Computed values

* NdAu2Al2 (P4/nmm), (001) surface: r2SCAN meta-GGA surface energy 1.44 J/m2
* orthorhombic Zn$_2$NCl (Pna2$_1$), (1 1 0) facet: r2SCAN meta-GGA surface energy 0.71 J/m2
* orthorhombic ordered Mg$_{0.5}$Hg$_{0.5}$Se (Pmn2$_1$), (0 1 0) facet: r2SCAN meta-GGA surface energy 0.21 J/m2
* Mn3FeCo4 (P4/mmm), (110) surface: r2SCAN meta-GGA surface energy 2.50 J/m2
* cubic strontium pyroniobate (Fd$\bar{3}$m), (1 1 1) facet: r2SCAN meta-GGA surface energy 1.20 J/m2
* L10 AuCu, (2 0 1) facet: r2SCAN meta-GGA surface energy 1.26 J/m2
* Cd4OS3 (Pmn21), (120) surface: r2SCAN meta-GGA surface energy 0.47 J/m2
* ZrRhGa (P-62m), (11-20) surface: r2SCAN meta-GGA surface energy 1.90 J/m2
* hexagonal Ga$_3$Lu$_5$ (P6$_3$/mcm), (10$\bar{1}$1) facet: r2SCAN meta-GGA surface energy 1.32 J/m2
* tetragonal InCo$_6$Ge (P4/mmm), (1 0 0) facet: r2SCAN meta-GGA surface energy 1.57 J/m2
* rhombohedral ordered Ba$_{0.5}$Sr$_{0.5}$Pb$_3$ (R$\bar{3}$m), (10$\bar{1}$4) facet: r2SCAN meta-GGA surface energy 0.37 J/m2
* auricupride (AuCu$_3$), (1 0 0) facet: r2SCAN meta-GGA surface energy 1.54 J/m2
* tetragonal AlZn$_2$CuSe$_4$ (I$\bar{4}$2m), (1 0 1) facet: r2SCAN+rVV10 surface energy 0.65 J/m2
* tetragonal ordered InSb$_{0.5}$P$_{0.5}$ (I$\bar{4}$2d), (1 0 2) facet: r2SCAN+rVV10 surface energy 0.67 J/m2
* Mg3Sn2O7 (Cmc21), (001) surface: r2SCAN meta-GGA (remark: may be polar) surface energy 1.69 J/m2
* cubic ordered In$_{0.875}$Ga$_{0.125}$P (F$\bar{4}$3m), (1 1 0) facet: r2SCAN+rVV10 surface energy 0.85 J/m2
* trigonal ordered Cd$_{0.2}$Zn$_{0.8}$S (P3m1), (11$\bar{2}$1) facet: r2SCAN meta-GGA (remark: may be polar) surface energy 0.51 J/m2
* orthorhombic FeMo$_3$Ta$_4$ (Pmmm), (1 1 1) facet: r2SCAN meta-GGA surface energy 3.05 J/m2
* orthorhombic copper germanium telluride (Imm2), (1 0 1) facet: r2SCAN+rVV10 surface energy 0.45 J/m2
* monoclinic Ga$_2$Mg$_3$Se$_6$ (C2), (0 0 1) facet: r2SCAN meta-GGA surface energy 0.42 J/m2
* Ca5Hg3 (I4/mcm), (112) surface: r2SCAN meta-GGA surface energy 0.60 J/m2
* monoclinic AlBaLiF$_6$ (P2$_1$/c), (1 0 $\bar{2}$) facet: r2SCAN meta-GGA surface energy 0.55 J/m2
* rhombohedral NbGaF$_6$ (R$\bar{3}$), (2$\bar{1}$$\bar{1}$6) facet: r2SCAN meta-GGA surface energy 0.05 J/m2
* rhombohedral ordered ZnSe$_{0.75}$S$_{0.25}$ (R3m), (11$\bar{2}$0) facet: r2SCAN meta-GGA surface energy 0.43 J/m2